Simulation summary

formula & space group & case & method & remark & result \\
\hline
Al1 As1 B2 P2 & P3m1 & +1.2% uniaxial deformation along [0001] & PBEsol & - & theoretical band gap 0.20 eV \\
Ga2 In1 P3 & P3m1 & -3.6% (11-20) biaxial strain & GW (G0W0 from LDA) & - & theoretical band gap 1.40 eV \\
Ga4 N1 & P-43m & lattice fixed to that of Fe4N & rSCAN & - & electronic density of states near the Fermi level (within about 0.2 eV) 0.426 states/eV per atom \\
La1 Mn1 Si1 & P4/nmm & ↑↓↑↓ spin stacking of (110) planes & PBEsol & - & D_calc 6.226 g cm⁻³; mean nearest-neighbour (NN) spacing 2.600 Å \\
O6 Pb2 Ti1 Zr1 & P4mm & -3% (100) biaxial strain & GW (G0W0 from PBE) & - & theoretical E_g (direct) 3.418 eV \\
Al2 Lu1 O6 Y1 & I-42m & - & MACE-MPA-0+D3(BJ) (machine-learned potential) & without LO-TO splitting & highest phonon wavenumber at q = 0 (without LO–TO splitting) 813 cm⁻¹ \\
Hg1 S1 Te1 Zn1 & R3m & - & LDA & - & min. optical phonon freq. at Γ (imag. as negative) 33.02 cm⁻¹ \\
Ge3 Si3 V1 W2 & Cm & - & PBE & - & electronic density of states near the Fermi level (within about 0.2 eV) 0.328 states/eV per atom \\
Se1 Sn1 & - & ultrathin sheet & PBE & doubtful & average electron effective mass 0.12 m_0 \\
Na2CdSnO4 & P-6m2 & - & PBE & - & average electron effective mass 0.14 m_0 \\
Cr1 Ni1 O6 Ti2 & R3 & - & PET-OMat-S (machine-learned potential) & not the ground state; without LO-TO splitting & highest phonon wavenumber at q = 0 (without LO–TO splitting) 668 cm⁻¹ \\
Al1 B2 Ga1 Sb4 & Pmm2 & - & LDA & doubtful & electronic density of states near the Fermi level (within about 0.2 eV) 0.386 states/eV per atom \\